Calculated properties

crystal & system & method & remark & result \\
\hline
clean anatase-TiO$_{2}$(101) slab & Cl atom (bonded to Mo; one of 2 alike) of intact adsorbed MoOCl4, areal coverage of 0.86 per square nanometer & r2SCAN on r2SCAN+rVV10 geometries & partly dissociated, with a bond stretched by over 18%; at best metastable, as a reacted form is lower; less sure, as electrons probably drifted into a level that the hole pulls down & final-state Bader charge of Cl, including the core-hole charge 0.12 e; extra electrons in the adsorbate's Bader volumes with the core hole relative to the ground state (overestimate of charge transfer) 0.33 \\
clean NiSi(010) (Pnma setting, b the shortest axis) & Cl atom (bonded to W) of intact adsorbed WCl5, areal coverage of 0.89 per square nanometer & r2SCAN on r2SCAN+rVV10 geometries & the thin slab distorts; the surface is metastable, as it has a lower form; at best metastable, as a reacted form is lower & ground-state Bader charge of Cl -0.51 e \\